First-principles data

G0W0 from r2SCAN + r2SCAN relaxation energies gives a substitutional Er impurity at the Si site (Er_Si) in zinc-blende GeSi (remark: not converged with the cell's size; a charge may not be stable; not checked against measurements; 4f levels left out) a transition level above valence band (+1/0) of 0.36 eV and a transition level above valence band (0/-1) of 0.50 eV.
rev-vdW-DF2 predicts that C2H5 adsorbed on Mo/Si-terminated tetragonal MoSi2(110) (remark: this method missed its lab check) has a formation energy (against CH4(g) and H2(g)) of 1.02 eV.
HSE06 on r2SCAN geometries predicts that an extra Ir atom in amorphous fluorosilicate glass (SiOF) with 7% F (charge +2, Fermi level at mid-gap, mean over cells' lowest sites) (remark: not checked against measurements; the glass is a bond-switching model) has a solution energy (against a free Ir atom) of 0.55 eV.
PBE0-D3(BJ) predicts that the gas-phase reaction La(SH)3 → La(SH)2 + SH (remark: not checked against measurements) has a bond dissociation enthalpy at 298 K of 388.1 kJ/mol and a reaction entropy at 298 K and 1 bar of 159 J/(mol K).
HSE06-D3//r2SCAN+rVV10 predicts that PhEt adsorbed on hydroxylated α-Al2O3(0001), with 15.3 bridging OH per nm² (coverage 0.73 per nm², intact) (remark: not checked against measurements) has an adsorption energy (negative if bound) of -0.76 eV.
r2SCAN on r2SCAN+rVV10 geometries gives an O atom (in MoO2; bonded to Mo, and to Ru of the surface) of the adsorbed product of the step MoO2Cl* → MoO2* + Cl* (earlier: MoO2Cl2 dissociates at its bond to Cl) on bare Ru(0001) (coverage 0.99 per nm²) (remark: the product may have lower forms) a Bader charge of O (ground state) of -0.93 e, a Bader charge of O (with the core hole, counting its charge) of -0.67 e and an adsorbate's gain of Bader electrons with the core hole (which overstates the charge transfer) of 0.85.
transition-state theory on ωB97M-V//r2SCAN+rVV10 with a CCSD(T) cluster correction gives the reaction Si2H6(g) + H* → Si2H5* + H2(g) (exchange with a surface group; the molecule's Si atom gives one of its own H atoms to the leaving group, and takes the surface's) at a surface Si atom that is rebonded to a step on H-passivated Si(001)-(2×1) with rebonded SB step edges (4.73 nm² cell) (remark: not checked against measurements) a log10 of the rate constant of crossing the barrier in s⁻¹ (from the adsorbed state, 800 °C) of 3.0 and a log10 of the rate constant of crossing the barrier in s⁻¹ (from the adsorbed state, 1000 °C) of 4.7.
ωB97M-V//r2SCAN+rVV10 gives the reaction O-H* + O-Hf(NEtMe)3* → (O)2Hf(NEtMe)2* + HNEtMe (later ligand exchange; following O-H* + Hf(NEtMe)4 → O-Hf(NEtMe)3* + HNEtMe; the grafted Hf is bonded to two O and one OH of the surface) on OH-covered a-HfO2 with 6.7 OH nm⁻² (1.19 nm² cell) (remark: not checked against measurements; one patch of a glass that a learned potential made) a reaction energy (to the separated products, at the best site found) of 0.77 eV and a reaction energy (to the adsorbed products, before desorption) of -0.06 eV.
HSE06 predicts that an added F atom (bonded to 1 Zn at 2.05 Å and 1 In at 2.19 Å with an angle of 107°; 1.1 Å into the amorphous InGaZnO4 from the interface) at an O vacancy with added 2 F (charge 0; 2.0 Å into the amorphous InGaZnO4 from the interface) in a stack of a-SiO2/a-InGaZnO4 stack (model 2) (remark: one small model of the interface) has an intrinsic-atomic-orbital (IAO) charge of F (ground state) of -0.60 e.
rev-vdW-DF2//r2SCAN+rVV10 predicts that HBr on chlorinated rutile TiO2(110) (2.6 terminal Cl and 2.6 bridging Cl per nm²) (coverage 0.87 per nm², intact) (remark: not checked against measurements; depends on the slab's thickness; at best metastable, as a reacted form is lower in r2SCAN+rVV10) has an adsorption energy (negative if bound) of -0.48 eV.
B3LYP-D4/C-PCM with no outer waters predicts that aqueous [Au(H2O)4]³⁺ (square planar, singlet) has a O-H bond length of the most positive H of 0.983 Å, a zero-point energy of 276.8 kJ/mol, a harmonic wavenumber of the symmetric stretch of the bonds to Au of 516 cm-1 and a coordination number of Au of 4.
DD-PBE0 predicts that substitutional N at the O site in amorphous Ga2O3 (at an O site originally bonded to Ga at 1.86 Å, Ga at 1.94 Å, Ga at 2.05 Å, Ga at 2.08 Å) (remark: a learned potential made the glass; not checked against measurements, and a related check on crystals missed; a single hole may be bound too weakly; one site in one model) has an effective correlation energy U of -0.48 eV.
ωB97M-V//r2SCAN+rVV10 predicts that adsorption structure of SiF4 on dehydrated a-SiO2 bearing 1.4 free OH nm⁻² and strained, surface-exposed silicon atoms (coverage 0.69 per nm², intact) (remark: the same calculation in r2SCAN+rVV10 missed its lab check; one small patch, and a learned potential made the glass; the surface is metastable, as it has a lower form; at best metastable, as a reacted form is lower in r2SCAN+rVV10) has an adsorption energy (negative if bound) of -0.52 eV.
r2SCAN (VASP) gives the C_Si substitutional defect at a (0001) double Shockley SF (DSSF) with (6,2) stacking in hexagonal SiC (P6_3mc, hexagonal) (4H polytype, Zhdanov numbers counted towards the Si face, charge 0) a Bader charge of C (on the site nearest the fault plane) of 0.1 e, a shortest C-C distance (on the site nearest the fault plane) of 1.681 Å, a displacement of C off its site (on the site nearest the fault plane) of 0.00 Å, a Bader charge of C (far from the fault) of 0.1 e, a shortest C-C distance (far from the fault) of 1.677 Å and a displacement of C off its site (far from the fault) of 0.01 Å.
PBEsol on r2SCAN+rVV10 geometries gives SrTiO3 (perovskite, 4 f.u. cell, 1 La in place of Sr, 1 Al in place of Ti) (lowest arrangement found, (111) film at -2% biaxial strain, space group P1, pseudocubic axes a ≤ b ≤ c) (remark: not checked against measurements; for one orientation of the dopants) a mean Born effective charge of O along a of -2.89 e, a mean Born effective charge of O along b of -2.97 e and a mean Born effective charge of O along c of -2.96 e.
transition-state theory on r2SCAN+rVV10 gives tetrakis(dimethylamido)hafnium adsorbed on a full inhibitor layer of HCOOH (bound by HCOOH → CHO2* + ½ H2; 7.4 per nm²) on bare W(110) (1.48 nm² cell) (remark: not checked against measurements; with estimated vibrations) a Arrhenius activation energy of molecular desorption (250 °C) of 1.29 eV, a log10 of the prefactor of molecular desorption in s⁻¹ (250 °C) of 23.7, a log10 of the rate constant of molecular desorption in s⁻¹ (150 °C) of 8.2 and a log10 of the rate constant of molecular desorption in s⁻¹ (250 °C) of 11.2.